Crystal	Case	Functional	Remark	Result
gaseous Mg(allyl)⁺	singlet, cation of: (allyl)magnesium	B2GP-PLYP-D3(BJ)//ωB97X-D3(BJ)	-	electronic energy difference (triplet minus singlet) 0.40 eV
gaseous Pt(OAc)⁻	singlet, rearranged, anion of: (acetato)platinum	PBE0-D3(BJ)//ωB97X-D3(BJ)	-	electronic energy difference (triplet minus singlet) 0.40 eV
gaseous HfCpH	name: (cyclopentadienyl)hydridohafnium	B2GP-PLYP-D3(BJ)//ωB97X-D3(BJ)	a ground state's spin is unsure; a structure keeps a stray imaginary mode	electronic energy difference (triplet minus singlet) 0.08 eV
gaseous MoCp2Br⁻	singlet, anion of: bromobis(cyclopentadienyl)molybdenum	ωB97M-V//ωB97X-D3(BJ)	-	electronic energy difference (triplet minus singlet) 0.29 eV
gaseous ZrOF⁻	singlet, anion of: fluorooxozirconium	r2SCAN-D4//ωB97X-D3(BJ)	-	electronic energy difference (triplet minus singlet) 0.29 eV
gaseous HfCp(OMe)	name: (cyclopentadienyl)(methoxo)hafnium	PBE0-D3(BJ)//ωB97X-D3(BJ)	-	electronic energy difference (triplet minus singlet) 0.11 eV
gaseous Zn(NHMe)⁺	singlet, cation of: (methylamido)zinc	r2SCAN-D4//ωB97X-D3(BJ)	a ground state's spin is unsure; the ion is at best metastable	electronic energy difference (triplet minus singlet) 0.06 eV
gaseous ZrO(OH)⁻	singlet, anion of: hydroxooxozirconium	PBE0-D3(BJ)//ωB97X-D3(BJ)	-	electronic energy difference (triplet minus singlet) 0.36 eV
gaseous Sc(OMe)	name: methoxoscandium	PBE0-D3(BJ)//ωB97X-D3(BJ)	-	electronic energy difference (triplet minus singlet) 0.16 eV
gaseous HfF2(NH3)	name: amminedifluorohafnium	B2GP-PLYP-D3(BJ)//ωB97X-D3(BJ)	the spin-orbit correction may lower a closed shell slightly too much	electronic energy difference (triplet minus singlet) 0.61 eV
gaseous CrOBr3⁺	singlet, cation of: tribromooxochromium	PBE0-D3(BJ)//ωB97X-D3(BJ)	a ground state's spin is unsure	electronic energy difference (triplet minus singlet) 0.52 eV
gaseous RuI4	name: ruthenium tetraiodide	r2SCAN-D4//ωB97X-D3(BJ)	-	electronic energy difference (triplet minus singlet) 0.28 eV; ΔE_el (quintet − singlet) 0.18 eV
gaseous ReS3⁺	singlet, cation of: rhenium trisulfide	B2GP-PLYP-D3(BJ)//ωB97X-D3(BJ)	-	electronic energy difference (triplet minus singlet) 0.58 eV
gaseous Ta(NEt2)2⁺	singlet, rearranged, cation of: bis(diethylamido)tantalum	ωB97M-V//ωB97X-D3(BJ)	a ground state's spin is unsure; spin-contaminated	electronic energy difference (triplet minus singlet) 0.09 eV
gaseous PdF3⁺	singlet, cation of: palladium trifluoride	B2GP-PLYP-D3(BJ)//ωB97X-D3(BJ)	a ground state's spin is unsure	electronic energy difference (triplet minus singlet) 0.34 eV
gaseous MoCp(CO)2⁻	singlet, anion of: dicarbonyl(cyclopentadienyl)molybdenum	r2SCAN-D4//ωB97X-D3(BJ)	-	electronic energy difference (triplet minus singlet) 0.11 eV
gaseous Ir(iPr-amd)	name: (N,N'-diisopropylacetamidinato)iridium	ωB97M-V//ωB97X-D3(BJ)	-	electronic energy difference (triplet minus singlet) 0.25 eV
gaseous IrCl2(NH2)	name: amidodichloroiridium	B2GP-PLYP-D3(BJ)//ωB97X-D3(BJ)	-	electronic energy difference (triplet minus singlet) 0.47 eV
gaseous MoCl3Br2⁺	singlet, cation of: dibromotrichloromolybdenum	ωB97M-V//ωB97X-D3(BJ)	a ground state's spin is unsure	electronic energy difference (triplet minus singlet) 0.14 eV
gaseous MoMe(CO)3⁺	singlet, cation of: tricarbonyl(methyl)molybdenum	B2GP-PLYP-D3(BJ)//ωB97X-D3(BJ)	-	electronic energy difference (triplet minus singlet) 0.46 eV
gaseous HfHCl2⁻	singlet, anion of: dichlorohydridohafnium	PBE0-D3(BJ)//ωB97X-D3(BJ)	-	electronic energy difference (triplet minus singlet) 0.13 eV
gaseous Rh(OMe)3	name: trimethoxorhodium	r2SCAN-D4//ωB97X-D3(BJ)	-	electronic energy difference (triplet minus singlet) 0.31 eV
gaseous Hf(NMe2)⁺	singlet, cation of: (dimethylamido)hafnium	ωB97M-V//ωB97X-D3(BJ)	-	electronic energy difference (triplet minus singlet) 0.65 eV
gaseous Hf(NEtMe)⁺	singlet, cation of: (ethylmethylamido)hafnium	B2GP-PLYP-D3(BJ)//ωB97X-D3(BJ)	-	electronic energy difference (triplet minus singlet) 0.50 eV